Simulation summary

HSE06+D3(BJ) predicts that neutral V_Cl in SbTeCl (space group P3m1) (27-atom cell, from the pure elements) (remark: doubtful: it includes the strain energy of another functional's geometry) has a formation energy of 2.40 eV.